We ran HSE06 on S on N's site next to Sc on Al's site in wurtzite AlN (P63mc) (charge 0, spin 1/2, about Cs symmetry, nucleus: Al with 4 N at 1.85 to 1.95 Å, 2.81 Å from the atom with the most spin) (remark: rough, as it's sensitive to the k-mesh; the isotropic part lacks core polarization) and found that its principal ²⁷Al hyperfine coupling of smallest magnitude is 5.70 MHz, its intermediate-magnitude principal value of the ²⁷Al hyperfine tensor is 6.44 MHz and its largest-magnitude principal value of the ²⁷Al hyperfine tensor is 7.86 MHz.